Simulation summary

formula	case	method	remark	activation energy Ea measured from the adsorbed state [eV]	relative energy of the TS (separated reactants = 0) [eV]	reverse activation barrier Ea,r with respect to the adsorbed products [eV]	overall Ea (max. rise from any state to a later state, incl. desorption) [eV]
OH-terminated α-cristobalite SiO2(101) with 4.9 OH nm⁻² as single silanols	reaction O-H* + Al2Me6 → O-Al2Me5* + CH4 (first ligand exchange), 1.63 nm² cell	HSE06-D3(BJ)//r2SCAN+rVV10	r2SCAN+rVV10 missed its lab check on barriers	0.56	-0.19	2.48	0.56